Calculations on an F atom (bonded to 2 Hf of the surface; F-surface Hf 2.06 to 2.16 Å) of reacted ClF3 (split into ClF (on O) and 2 × F (on Hf)) on bare monoclinic HfO2(001) (coverage 0.95 per nm²) with r2SCAN ΔSCF on r2SCAN+rVV10 geometries (remark: not checked against measurements; the surface is metastable, as it has a lower form; other products may be lower) yield an EB(F 1s) minus mean EB of the 3 F bonded to Cl in gaseous ClF3 of -2.72 eV, an initial-state contribution to the F 1s core-level shift relative to F bonded to Cl in gaseous ClF3, a mean over 3 such atoms of -1.59 eV and a final-state relaxation contribution to the F 1s core-level binding-energy shift vs. gaseous ClF3 (F bonded to Cl, mean over 3 such atoms) of -1.13 eV.